With RPBE//rev-vdW-DF2, we obtain for the elementary step CH3CHCH2* → CH2CHCH2* + H* on CoSi(100) (Co/Si termination, Si precoverage 15.4 nm⁻²) (lateral cell area: 1.17 nm²) (remark: the surface itself rearranges; the layer rearranges into a higher form than its reference, and a lower one may exist; the barrier may be too high, as the path starts above the reactants' lowest state) a reverse reaction barrier with respect to separately adsorbed products of 1.38 eV.